DFT results

With PET-OMAD-S+D3(BJ) (machine-learned potential), we obtain for Al5PSb4 [R3m] a volume of 26.4 Å³/atom. With MACE-MPA-0+D3(BJ) (machine-learned potential), we obtain for Ba3Sc4O9 [R-3] a volume of 14.5 Å³/atom. With r2SCAN, we obtain for Zr3SnH [Pm-3m] a volume of 18.0 Å³/atom. Calculations on ScAl4As5 [I-4] with LDA yield a volume of 23.4 Å³/atom.